[r²SCAN+U] SrLaNiTaO6 [F-43m]: largest on-site spin moment (sphere-integrated) = 1.70 μB
[r2SCAN meta-GGA] Ti12CuSn3 [Pmmm]: largest on-site spin moment (sphere-integrated) = 0.79 μB
[r2SCAN meta-GGA] Co3ZnB2 [C2/m]: largest on-site spin moment (sphere-integrated) = 1.10 μB
[r²SCAN+U] MgFe(SeO4)2 [I-4m2]: largest on-site spin moment (sphere-integrated) = 3.56 μB
[r²SCAN+rVV10] half-Heusler CePtBi: largest on-site spin moment (sphere-integrated) = 0.92 μB
[r²SCAN+U] BaGd2NiO5 [Immm]: largest on-site spin moment (sphere-integrated) = 6.86 μB
[r2SCAN meta-GGA] Y6ScIn3 [P21/m]: largest on-site spin moment (sphere-integrated) = 0.74 μB
[r2SCAN meta-GGA] Sc2CoCu [Fm-3m]: largest on-site spin moment (sphere-integrated) = 1.35 μB
[r²SCAN+U] Cu3(CO3)2(OH)2 [P21/c]: largest on-site spin moment (sphere-integrated) = 0.72 μB, average spin splitting within 1 eV below the valence band maximum = 0.028 eV, splitting between spin-up and spin-down bands averaged over the bottom 1 eV of empty states = 0.021 eV, ΔE (lowest non-altermagnetic order minus lowest altermagnetic order) = 0.0 meV per magnetic atom
[r²SCAN+U] CuMn3Cr2(PO4)6 [P1]: largest on-site spin moment (sphere-integrated) = 3.26 μB
[r²SCAN+rVV10] Gd2H2ICl3 [P3m1]: largest on-site spin moment (sphere-integrated) = 6.85 μB
[r2SCAN meta-GGA] Mn2Pd9Cu [P4/mmm]: largest on-site spin moment (sphere-integrated) = 4.18 μB